Computed values

Compound & Symmetry & Functional & Volume per atom [Å^3/atom] \\
\hline
ordered AgIn0.5Ga0.5Te2 & Ama2, no. 40 & PET-OMAD-S (machine-learned potential) & 31.9 \\